According to vdW-DF2, Mg₂AgF₅ (space group Cmcm, #63) has a calculated electronic band gap of 2.17 eV.

At the HSE06+D3 level, TiSn₂S₃Se₃ (space group R3, #146) (+2% [112̄0] uniaxial strain, lateral dimensions fixed) shows a calculated electronic band gap of 0.74 eV.

In experiments on unstrained InP (sphalerite, F-43m), the band gap is 1.35 eV (at Γ). According to r²SCANh, zinc-blende InP (space group F-43m) (+6.75% shear strain between [001] and [110]) has a calculated electronic band gap of 1.28 eV.

According to MN12-SX, Ga4TeS3 (space group Pm) (P1 order with 39% unlike pairs) has a calculated electronic band gap of 1.77 eV.

At the DD-PBE0 level, AsNO2F6 (space group C2/m) (at 1 GPa) shows a calculated electronic band gap of 9.84 eV.

At the PBEsol+DMFT level, Nb3Co (space group P4/mmm) shows a calculated electronic band gap of 0.00 eV.

According to WC, InGa₅Al₂P₂As₆ (space group Fmm2, #42) ((001) biaxial strain, ε = -4.5%) has a calculated electronic band gap of 0.84 eV.

According to M05, Au₂SiSe₃ (space group Cc, #9) has a calculated electronic band gap of 2.71 eV.

According to HSE06, Sc₂Ag₂Cu₂InGa (space group P4̄m2, #115) has a calculated electronic band gap of 0.00 eV.

According to sX-LDA, Ba₂HgMoO₆ (space group Fm3̄m, #225) has a calculated electronic band gap of 3.41 eV.

At the PBEsol level, In₄AlN₅ (space group Cm, #8) ((001) biaxial strain, ε = -1%) (remark: doubtful: the gap is so narrow that the bands may be crossed or inverted) shows a calculated electronic band gap of 0.10 eV.

At the B3LYP level, Sn₂NiF₆ (space group P3̄, #147) (alternating spin-up and spin-down (101̄1) planes) shows a calculated electronic band gap of 4.84 eV.